DFT results

1. a free-standing (011) film of 8 cation layers cut from polar orthorhombic (Pca21) Hf0.5Zr0.5O2, polar axis c, Hf and Zr in alternate planes, 1×2 cell, with 3 × (OH⁻ added on the positive face and H⁺ added on the negative face) per 75 Å² cell: r2SCAN on r2SCAN+rVV10 geometries (remark: not checked against measurements; includes the effect of the field from its faces' net charge; it may have no barrier to the lower form; only metastable) excess energy per surface area (mean of both faces, relative to the crystal and free H2O at 0 K) 1.030 J/m², energy relative to the bulk monoclinic (P21/c) phase and free H2O at 0 K 356.0 meV per cation
2. polar o-phase (Pca21) HfO2 (101) film with 4 layers of metal ions and vacuum on both sides, bulk polarization along c, pristine surfaces: one-shot HSE06 on r2SCAN+rVV10 orbitals and geometries (remark: not checked against measurements; includes the effect of the field from its faces' net charge) excess energy per surface area (mean of both faces, relative to the crystal) 1.792 J/m², energy relative to the bulk monoclinic (P21/c) phase 1089.8 meV per cation